Compound & Symmetry & Method & Plasma frequency [eV] & Rms Fermi velocity [×10⁵ m/s] & Resistivity times mean free path [×10⁻¹⁶ Ω m²] & Lowest plasma frequency [eV] & Highest plasma frequency [eV] & Resistivity times mean free path along best axis [×10⁻¹⁶ Ω m²] \\
\hline
Ca8GaZn2 & C2/m & DFT (r2SCAN) & 2.01 & 2.95 & 39.3 & 1.81 & 2.20 & 33.1 \\
Cu5In & P4/mmm & DFT (r2SCAN) & 8.22 & 10.7 & 8.00 & 8.06 & 8.31 & 7.82 \\